Simulation summary

| Crystal | Space group | Case | Functional | Theoretical energy band gap [eV] |
|---|---|---|---|---|
| Ga$_3$BP$_4$ | R3m, No. 160 | - | BEEF-vdW | 0.73 |
| WPd$_4$ | I4/m, No. 87 | - | AM05 | 0.00 |
| Cs2PdH6 | Fm-3m | - | hybrid DFT (HSE06) | 4.39 |
| Rb$_2$ZrCl$_2$I$_4$ | C2/m, No. 12 | biaxially strained by +1.5% in the (001) plane | DD-r²SCANH+SOC | 4.10 |